Computed values

When W5Mo2 (I4/mmm) (+1.2% biaxial strain in the (001) plane) is calculated with GGA-PBEsol, the density of states within about 0.2 eV of the Fermi energy is 0.519 states/eV per atom, the E_strained − E_unstrained is 8.298 meV atom⁻¹ and the mean in-plane stress σ∥ (positive = tensile) is 6.874 GPa. We ran rev-vdW-DF2 on Fe2PAsSe6 (Cm) and found that its average volume per atom is 20.6 Å^3/atom. When Li2TaNbS6 (R3) is calculated with SevenNet-l3i5 (machine-learned potential), the lowest zone-centre optic mode frequency (negative when imaginary) is 49.57 cm⁻¹. When Li2Pd (R3m) is calculated with GGA-PBE, the theoretical density is 4.226 g/cm3, the average nearest-neighbor distance is 2.598 Å, the cell length a is 2.851 Å, the c-axis length is 20.14 Å and the average nearest-neighbor distance at the 12-coordinate Pd site is 2.725 Å.